PaUO4Cl2 (space group No. 8)
functional: r2SCAN+rVV10
bulk modulus: 54 GPa

Rh2BiSb (space group P21/m)
functional: r2SCAN meta-GGA
bulk modulus: 126 GPa

TlAuF6 (space group No. 92)
functional: r2SCAN+rVV10
bulk modulus: 41 GPa

D1a WNi4
functional: DFT (PBE)
bulk modulus: 236 GPa

SrMg2Bi2 (space group No. 164)
functional: r2SCAN meta-GGA
bulk modulus: 37 GPa

Ni6Ga2Si (space group P-62m)
functional: DFT (PBE)
bulk modulus: 173 GPa

ScAlSi (space group Pnma)
functional: r2SCAN meta-GGA
bulk modulus: 102 GPa

YCo (space group No. 221), no spin
functional: r2SCAN meta-GGA
bulk modulus: 97 GPa